DFT-r2SCAN run on zinc-blende AlAs [F-43m], interstitial H, charge +1, Cs but nearly C3v symmetry, local vibrational mode: the 3rd highest of 6 (remark: less sure, as it changed much in a smaller cell; may lie within the host's longitudinal optical band) finished: fraction of the mode's kinetic energy on one Al atom 1.82 Å from the defect H atom = 0.30, modal KE fraction (nearby Al, maximum of 3 values) = 0.13, proportion of the vibrational mode's kinetic energy localised on the hydrogen of the defect = 0.12, fractional contribution of a nearby aluminum atom to the kinetic energy of the mode (2nd highest of 3 such contributions) = 0.06, squared amplitude of the normalized mass-weighted eigenvector on an As atom close to the defect = 0.03, mode kinetic energy fraction on the 3rd-largest contributor of 3 nearby Al atoms = 0.03
DFT-r2SCAN run on 4H-silicon carbide, N replacing C neighboring interstitial N, 4H polytype, charge 0, Cs symmetry, local vibrational mode: the 2nd highest of 5 finished: proportion of the vibrational mode's kinetic energy carried by the other atom of the defect's N pair = 0.74, fractional contribution to the mode kinetic energy from a Si neighbour 1.69 Å away from the N of the defect = 0.13, fractional contribution to the mode kinetic energy from a Si neighbour 1.71 Å away from the N of the defect = 0.07, polar angle θ of the displacement relative to c (other N of the two in the defect) = 28 degrees